TiN(111) with a monolayer of O occupying the next N sites and an H:O ratio of 1:3 in that layer, versus amorphous SiO<sub>2</sub> with 4.1 OH per nm², initial uptake of (ethylcyclopentadienyl)(pyrrolyl)ruthenium with no inhibitor, at 10 Pa precursor | transition-state theory on r2SCAN+rVV10 (no better than guessing on published processes) (remark: this method missed its lab check on sticking probabilities; first steps on ideal surfaces, not a film's selectivity; one patch of a glass that a learned potential made; the slab has a lower form; this approach missed its lab check on selectivity; uptake on SiO2 is rough; uptake on oxidised TiN may be too high) | log₁₀ of the uptake selectivity ratio, oxidized TiN over SiO<sub>2</sub>, at 250 °C: -2.5 | log₁₀ of the uptake selectivity ratio, oxidized TiN over SiO<sub>2</sub>, at 350 °C: -2.9